Simulation summary

According to DFT (PBEsol), Y2SnC in P63/mmc has a lowest ω_opt(Γ) (< 0 if imaginary) of 52.09 1/cm. According to SevenNet-0+D3(BJ) (machine-learned potential), CaS₂C₂O₆Br₆ in R-3 has a lowest ω_opt(Γ) (< 0 if imaginary) of 18.05 1/cm. According to SevenNet-0 (machine-learned potential), Ba₂PbTeO₆ in C2/m has a lowest ω_opt(Γ) (< 0 if imaginary) of 61.68 1/cm. At the rVV10 level, C₂H₁₂F₆N₆Ti in C2/m shows a lowest ω_opt(Γ) (< 0 if imaginary) of 48.85 1/cm. At the PET-OMat-S (machine-learned potential) level, a 2D sheet of NbS₂ (+1% uniaxial strain in its plane, at right angles to a shortest lattice vector) shows a lowest ω_opt(Γ) (< 0 if imaginary) of 176.7 1/cm. According to DFT (PBEsol), Cs₂KInCl₄ in Cm has a lowest ω_opt(Γ) (< 0 if imaginary) of 26.07 1/cm. At the EAM (force field) level, Ni2PdAl in P4/mmm shows a lowest ω_opt(Γ) (< 0 if imaginary) of 126.9 1/cm. At the hybrid DFT (HSE06) level, Ti₂Al₂WRu₃ in P4mm shows a lowest ω_opt(Γ) (< 0 if imaginary) of 87.09 1/cm. At the Stillinger-Weber (force field) level, ordered Hg₀.₆Zn₀.₄Te in Cm shows a lowest ω_opt(Γ) (< 0 if imaginary) of 41.11 1/cm. According to BEEF-vdW, C₁₈H₁₀Cl₂N₂O₄ in P2₁/c (at 2 GPa) has a lowest ω_opt(Γ) (< 0 if imaginary) of 41.51 1/cm. According to DFT (PBEsol), LuTi₂Ir₂ in I4/mmm has a lowest ω_opt(Γ) (< 0 if imaginary) of 66.83 1/cm. According to PET-OMAD-S (machine-learned potential), Cd2Zn4S5Te in P3 has a lowest ω_opt(Γ) (< 0 if imaginary) of 52.10 1/cm.